compound	symmetry	theory	magnetic moment [μB per atom]
Ti2FeN	P63/mmc	r2SCAN	0.3
intermetallic IrIn3	Pnma	r2SCAN	0.0